DFT (r2SCAN) predicts that NaAu3Se2 (space group C2/m) has a ρ of 8.39 g cm⁻³, an energy above the lowest-energy combination of other phases of 23 meV/atom and a cohesive energy (E_coh) of 3.12 eV/atom.

DFT (r2SCAN) predicts that Mn2CuTe4 (space group Fd-3m) has a ρ of 6.29 g cm⁻³, an energy above the lowest-energy combination of other phases of -18 meV/atom, a cohesive energy (E_coh) of 3.16 eV/atom and a N(EF) of 0.40 per eV per atom.

r2SCAN+rVV10 gives CoRb2I4 (space group P21/m) a ρ of 4.20 g cm⁻³, an energy above the lowest-energy combination of other phases of -36 meV/atom and a cohesive energy (E_coh) of 2.90 eV/atom. Experiment gives CoRb2I4 (P21/m) a density of 4.02 g/cm³ (Sr2GeS4 type, single crystal, measured density).

r2SCAN+rVV10 predicts that TlAuF6 (space group P41212) has a ρ of 7.64 g cm⁻³, an energy above the lowest-energy combination of other phases of -12 meV/atom and a cohesive energy (E_coh) of 3.06 eV/atom.

r2SCAN+rVV10 gives stannite-type SnMnCu2Se4 a ρ of 5.48 g cm⁻³. Experimentally, SnMnCu2Se4 (I-42m) has a density of 5.43 g/cm³ (tetragonal, X-ray density).

r2SCAN+U+rVV10 predicts that Mn2CaO4 (space group Ama2) has a ρ of 4.75 g cm⁻³ and an energy above the lowest-energy combination of other phases of 28 meV/atom. When Mn2CaO4 (marokite, Pbcm) is measured, the density is 4.63 g/cm³ (calculated from X-ray cell).

r2SCAN+U predicts that Fe2NaF6 (space group P1) has a ρ of 3.68 g cm⁻³ and an energy above the lowest-energy combination of other phases of 41 meV/atom.

DFT-PBE predicts that InNi2Tm4Ge4 (space group C2/m) has a ρ of 9.33 g cm⁻³, an energy above the lowest-energy combination of other phases of -13 meV/atom and a N(EF) of 0.31 per eV per atom.